[r²SCAN] amorphous gallium zinc oxide with an atomic Ga:Zn ratio of 2:1, Zn atom (bonded to 4 O and 1 H; to 4 O without the defect; 1.98 Å from the defect) at an O vacancy with one H 3.5 Å away (charge -1; as H on metal; the missing O was bonded to 2 Ga and 1 Zn; the metals nearest to the vacant site are Ga at 1.3 Å, Ga at 1.8 Å, Zn at 2.1 Å, Ga at 3.2 Å and Ga at 3.5 Å) (remark: such values missed their lab check; a learned potential made the glass; metals trap two of the electrons; the sign means little, as η is near 1): electric quadrupole interaction constant C_Q(⁶⁷Zn) = 16.5 MHz, asymmetry parameter η of the electric field gradient tensor = 0.96
[HSE06 on r2SCAN geometries] amorphous indium zinc oxide with an atomic In:Zn ratio of 5:1, Zn atom (bonded to 4 O; 3.17 Å from the defect) at interstitial H (charge +1; as a hydroxyl; nearest metals Zn at 2.5 Å, In at 2.6 Å, In at 2.6 Å, In at 3.0 Å and Zn at 3.2 Å) (remark: such values missed their lab check; a learned potential made the glass): electric quadrupole interaction constant C_Q(⁶⁷Zn) = -22.6 MHz
[LAK on r2SCAN geometries] amorphous In-Ga-Zn oxide (In:Ga:Zn = 2:1:2), Zn atom (bonded to 4 O; 3.35 Å from the defect) at an O vacancy holding two H (charge 0; as two H on metals; the missing O was bonded to 2 In and 1 Zn; nearest metals Zn at 2.0 Å, In at 2.1 Å, Zn at 2.9 Å, In at 3.1 Å and Zn at 3.4 Å) (remark: such values missed their lab check; a learned potential made the glass; includes a lasting rearrangement of the glass; the sign means little, as η is near 1): electric quadrupole interaction constant C_Q(⁶⁷Zn) = -15.2 MHz
[HSE06 on r2SCAN geometries] a-InGaZnO (In:Ga:Zn = 1:3:6), Zn atom (bonded to 5 O; 3.55 Å from the defect) at interstitial H (charge -1; as a hydroxyl; nearest metals Ga at 2.5 Å, Zn at 2.7 Å, Ga at 2.8 Å, Zn at 2.9 Å and In at 2.9 Å) (remark: such values missed their lab check; a learned potential made the glass; metals trap two of the electrons, and in HSE06 such forms are almost never as stable as charge +1; includes a lasting rearrangement of the glass): electric quadrupole interaction constant C_Q(⁶⁷Zn) = -13.7 MHz
[r²SCAN] a-InGaZnO (In:Ga:Zn = 5:1:3), Zn atom (bonded to 4 O at 1.91 to 2.15 Å), defect-free, melt-quenched sample 5 (remark: such values missed their lab check; a learned potential made the glass): electric quadrupole interaction constant C_Q(⁶⁷Zn) = -33.2 MHz, asymmetry parameter η of the electric field gradient tensor = 0.55
[r²SCAN] a-InGaZnO (In:Ga:Zn = 1:1:2), Zn atom (bonded to 4 O; 3.42 Å from the defect) at an O vacancy holding one H (charge +1; as H on metal; the missing O was bonded to 1 Ga and 2 Zn; nearest metals Ga at 1.9 Å, Zn at 1.9 Å, Zn at 2.5 Å, Ga at 3.3 Å and Zn at 3.4 Å) (remark: such values missed their lab check; a learned potential made the glass; the sign means little, as η is near 1): electric quadrupole interaction constant C_Q(⁶⁷Zn) = -11.1 MHz, asymmetry parameter η of the electric field gradient tensor = 1
[LAK on r2SCAN geometries] amorphous indium zinc oxide with an atomic In:Zn ratio of 1:3, Zn atom (bonded to 4 O; 3.33 Å from the defect) at interstitial H (charge -1; as a hydroxyl; nearest metals Zn at 2.5 Å, In at 2.5 Å, Zn at 2.6 Å, In at 2.7 Å and Zn at 2.7 Å) (remark: such values missed their lab check; a learned potential made the glass; it may ionize in a larger cell; metals trap two of the electrons, and in HSE06 such forms are almost never as stable as charge +1): electric quadrupole interaction constant C_Q(⁶⁷Zn) = 20.4 MHz
[r²SCAN] amorphous gallium zinc oxide with an atomic Ga:Zn ratio of 1:5, Zn atom (bonded to 3 O; 3.45 Å from the defect) at an O vacancy holding one H (charge -1; as H on metal; the missing O was bonded to 4 Zn; nearest metals Zn at 1.6 Å, Zn at 1.8 Å, Zn at 2.1 Å, Zn at 2.3 Å and Zn at 3.1 Å) (remark: such values missed their lab check; a learned potential made the glass; it may ionize in a larger cell; metals trap two of the electrons, and in HSE06 such forms are almost never as stable as charge +1): electric quadrupole interaction constant C_Q(⁶⁷Zn) = 49.9 MHz, asymmetry parameter η of the electric field gradient tensor = 0.22
[HSE06 on r2SCAN geometries] amorphous In-Ga-Zn oxide (In:Ga:Zn = 1:3:2), Zn atom (bonded to 4 O; 3.41 Å from the defect) at interstitial H (charge -1; as H on metal; nearest metals In at 1.9 Å, Ga at 1.9 Å, Zn at 2.0 Å, Ga at 3.1 Å and Ga at 3.3 Å) (remark: such values missed their lab check; a learned potential made the glass; usually not the lowest form at this charge): electric quadrupole interaction constant C_Q(⁶⁷Zn) = 25.8 MHz
[LAK on r2SCAN geometries] amorphous In-Ga-Zn oxide (In:Ga:Zn = 5:1:6), Zn atom (bonded to 4 O; 3.52 Å from the defect) at an O vacancy with one H 2.1 Å away (charge -1; as H on metal; the missing O was bonded to 2 In and 2 Zn; the metals nearest to the vacant site are In at 1.4 Å, Zn at 2.2 Å, Zn at 2.6 Å, Zn at 2.7 Å and In at 2.7 Å) (remark: such values missed their lab check; a learned potential made the glass; the structure isn't a minimum in HSE06; it may ionize in a larger cell; metals trap two of the electrons, and in HSE06 such forms are almost never as stable as charge +1): electric quadrupole interaction constant C_Q(⁶⁷Zn) = 13.2 MHz
[LAK on r2SCAN geometries] amorphous indium zinc oxide with an atomic In:Zn ratio of 1:1, Zn atom (bonded to 3 O and 1 H; to 4 O without the defect; 1.73 Å from the defect) at an O vacancy holding one H (charge +1; as H on metal; the missing O was bonded to 1 In and 2 Zn; nearest metals Zn at 1.7 Å, Zn at 1.9 Å, In at 2.2 Å, Zn at 3.3 Å and Zn at 3.5 Å) (remark: such values missed their lab check; a learned potential made the glass): electric quadrupole interaction constant C_Q(⁶⁷Zn) = -8.9 MHz
[LAK on r2SCAN geometries] amorphous indium zinc oxide with an atomic In:Zn ratio of 1:2, Zn atom (neighbours O at 1.94, 1.97 and 1.98 Å; H at 1.66 Å; nearest metal Zn at 2.86 Å; 1.66 Å from the defect) at an O vacancy holding one H (charge -1; as H on metal; the missing O was bonded to 2 In and 2 Zn; nearest metals Zn at 1.9 Å, In at 2.1 Å, Zn at 2.4 Å, In at 2.5 Å and Zn at 2.9 Å) (remark: such values missed their lab check; a learned potential made the glass; it may ionize in a larger cell; metals trap two of the electrons, and in HSE06 such forms are almost never as stable as charge +1; includes a lasting rearrangement of the glass): electric quadrupole interaction constant C_Q(⁶⁷Zn) = -12.4 MHz, asymmetry parameter η of the electric field gradient tensor = 0.72
[LAK on r2SCAN geometries] amorphous InGaZnO4 (cooled at 3 K/ps), Zn atom (bonded to 4 O; 3.76 Å from the defect) at an O vacancy holding one H (charge -1; as H on metal; the missing O was bonded to 3 Ga; nearest metals Ga at 1.7 Å, Ga at 2.0 Å, Ga at 2.2 Å, Ga at 3.0 Å and Zn at 3.3 Å) (remark: such values missed their lab check; a learned potential made the glass; metals trap two of the electrons, and in HSE06 such forms are almost never as stable as charge +1): electric quadrupole interaction constant C_Q(⁶⁷Zn) = 13.8 MHz
[HSE06 on r2SCAN geometries] a-InGaZnO (In:Ga:Zn = 1:1:4), Zn atom (bonded to 4 O; 2.30 Å from the defect) at an O vacancy holding one H (charge -1; as H on metal; the missing O was bonded to 1 In and 2 Zn; nearest metals Zn at 1.6 Å, Zn at 1.8 Å, In at 1.8 Å, Zn at 2.8 Å and In at 2.9 Å) (remark: such values missed their lab check; a learned potential made the glass; metals trap two of the electrons, and in HSE06 such forms are almost never as stable as charge +1): electric quadrupole interaction constant C_Q(⁶⁷Zn) = -31.9 MHz
[HSE06 on r2SCAN geometries] amorphous In-Ga-Zn oxide (In:Ga:Zn = 3:1:2), Zn atom (bonded to 5 O; 3.44 Å from the defect) at an O vacancy (charge +2; the missing O was bonded to 3 In; nearest metals In at 2.5 Å, In at 2.6 Å, In at 3.0 Å, Zn at 3.2 Å and Zn at 3.4 Å) (remark: such values missed their lab check; a learned potential made the glass): electric quadrupole interaction constant C_Q(⁶⁷Zn) = 8.9 MHz
[HSE06 on r2SCAN geometries] amorphous indium zinc oxide with an atomic In:Zn ratio of 2:1, Zn atom (bonded to 4 O at 1.89 to 2.01 Å), defect-free, melt-quenched sample 5 (remark: such values missed their lab check; a learned potential made the glass): electric quadrupole interaction constant C_Q(⁶⁷Zn) = 22.0 MHz